crystal  space group  functional  theoretical band gap [eV]  expt.
β-MgCl2  P-3m1  GW (G₀W₀@PBE)  8.11  MgCl2 (R-3m): band gap 9.2 eV